DFT results

We ran B3LYP-D4/C-PCM on the second transition state in the aqueous cleavage of the Si-N bond of SiF3-N(CH3)2 (a cluster model of SiCN) by HF (3 further explicit waters, etchant at 1 mol/L, associative path; at this point: 2 H transfers) and found that its d(Si–N) for the bond to the leaving group is 1.765 angstrom and its magnitude of the imaginary wavenumber is 606 cm^-1.